DFT results

| crystal | symmetry | case | method | density of electronic states g(E) within roughly 0.2 eV on either side of the Fermi level [states/eV per atom] |
|---|---|---|---|---|
| PtAg2 | - | (10-11)-oriented film, about 11 Å thick ({511} on the underlying cubic axes), with Au for the outermost Ag | rev-vdW-DF2 | 0.397 |
| Ag4Cu3(1 0 0) surface | I4mm | 4.2 Å film | HSE06 hybrid DFT | 0.246 |
| MgSc2B6 | - | (10-10) film, about 14 Å thick ({11-20} on the underlying hexagonal axes), with Zr for the outermost Sc | HSE06 hybrid DFT | 0.181 |
| ZrIr2Si(0 0 1) surface | Cmcm | 3.4 Å film | DFT (PBEsol) | 1.578 |